Computed values

With DFT-HSE06, we obtain for Ba3SSe2 [C2/c] (remark: doubtful: it includes the strain energy of another functional's geometry) an E_form of -2.3 eV atom⁻¹.
With rev-vdW-DF2, we obtain for Pt2TiLaGe2 [P-3m1] an E_form of -1.0 eV atom⁻¹.
With DFT-HSE06, we obtain for RuNb2 [I4/mmm] an E_form of -0.3 eV atom⁻¹.
Calculations on CdK2SiSe4 [I-4] with DFT-PBEsol yield an E_form of -0.8 eV atom⁻¹.
With DFT-PBEsol, we obtain for Y2TeSeH2 [P-6m2] an E_form of -1.4 eV atom⁻¹.
Calculations on ScNbO4 [Cmc21] with DFT-r2SCAN yield an E_form of -3.2 eV atom⁻¹.
Calculations on YLa3O4Br2I2 [I4mm] with r2SCAN+D3(BJ)-ATM yield an E_form of -3.3 eV atom⁻¹.
Calculations on Pb5C4Ge [I-4] with optB88-vdW (remark: doubtful: it includes the strain energy of another functional's geometry) yield an E_form of 1.3 eV atom⁻¹.
Calculations on CaHgF4 [P4/mmm] (1 + 1 superlattice) with DFT (LDA) yield an E_form of -2.9 eV atom⁻¹.
Calculations on InPOS3 [P1] with DFT-r2SCAN yield an E_form of -0.9 eV atom⁻¹.
Calculations on Zn2BeMgSe4 [P3m1] with MS1 yield an E_form of -0.9 eV atom⁻¹.
Calculations on AlBAsSb [Pmm2] with DFT-PBEsol yield an E_form of 0.2 eV atom⁻¹.
With DFT-HSE06, we obtain for PbSn8Ge [P4/m] an E_form of 0.2 eV atom⁻¹.
Calculations on Cd2Tl3Cl7 [I4/mmm] with r2SCAN+rVV10 yield an E_form of -1.3 eV atom⁻¹.
Calculations on La2PdIrGa4 [Amm2] with BEEF-vdW (remark: doubtful: it relaxed to a cell whose proportions differ from the given one's by over 8%) yield an E_form of -0.7 eV atom⁻¹.
With rev-vdW-DF2, we obtain for YCu2ScO4 [P-3m1] an E_form of -2.5 eV atom⁻¹.